DFT results

NpFe2Si2 (space group I4/mmm, #139) / DFT-PBEsol / net spin moment: 0.5 μB/atom
Fe2Co (space group Cmcm, #63) / DFT (LDA) / net spin moment: 2.1 μB/atom
CrCo8 (space group I4/mmm, #139), +1.6% uniaxial strain along [100] / DFT (r2SCAN) (remark: doubtful) / net spin moment: 1.4 μB/atom
NaMoF6 (space group Fm-3m) / BLYP / net spin moment: 0.1 μB/atom
WMnFeZn (space group F-43m), on the lattice of WMnFeAl / DFT (LDA) / net spin moment: 0.2 μB/atom
H4MnNBr3 (space group P63) / DFT-PBEsol (remark: not the ground state) / net spin moment: 0.6 μB/atom
Co2RuSi2 (space group R3m) / DFT-PBEsol / net spin moment: 0.2 μB/atom
RbCr5S8 (space group C2/m, #12), +1.5% biaxial strain in the (001) plane / revTPSS / net spin moment: 1.1 μB/atom
La2NiVO6 (space group R-3, #148) / DFT-PBEsol (remark: not the ground state) / net spin moment: 0.3 μB/atom
Tb3ZrP4 (space group Cmmm) / hybrid DFT (HSE06) / net spin moment: 2.3 μB/atom
Gd3Pt2AuIn3 (space group P-62m, #189), on the lattice of La3Pt2AuIn3 / PBEsol+SOC / net spin moment: 2.4 μB/atom
Fe2B (diiron boride) (space group I4/mcm, #140), at 3 GPa / rSCAN / net spin moment: 1.5 μB/atom [measured: Fe2B (I4/mcm) at ambient pressure: saturation moment per atom 1.27 μB (0 K, absolute saturation)]
EuPd3B (space group Pm-3m, #221) / PBEsol+U / net spin moment: 1.4 μB/atom
CrV2NbN4 (space group I-4m2, #119) / DFT (r2SCAN) / net spin moment: 0.7 μB/atom
FePd2Ga (space group P4/mmm, #123) / DFT (LDA) / net spin moment: 0.8 μB/atom
U3O8 (triuranium octaoxide) (space group Cmmm, #65), started as C222 / PBEsol+SOC (remark: doubtful) / net spin moment: 0.1 μB/atom
NaNdO2 (space group R-3m), at 9 GPa / DFT-PBEsol / net spin moment: 0.8 μB/atom
MnBPb (space group P21/m), spins parallel / HSE12s / net spin moment: 1.3 μB/atom
epsilon carbide (Fe3C), -2.25% biaxial strain in the (0001) plane / DFT-PBEsol / net spin moment: 1.3 μB/atom [measured: unstrained Fe3C (cementite, Pnma): saturation moment per atom 1.2 μB (291 K, average per Fe atom at 18 C)]
PbMoF6 (space group I4/m, #87) / hybrid DFT (HSE06) / net spin moment: 0.2 μB/atom
NiGaF5 (space group Immm) / DFT-PBEsol / net spin moment: 0.3 μB/atom
UMn4Al8 (space group I4/mmm, #139) / hybrid DFT (HSE06) / net spin moment: 1.0 μB/atom
Tl2TiFCl4 (space group P4/mmm, #123) / DFT-PBEsol / net spin moment: 0.1 μB/atom
Co2Fe2Ni3 (space group Cm, #8) / DFT-PBEsol / net spin moment: 1.5 μB/atom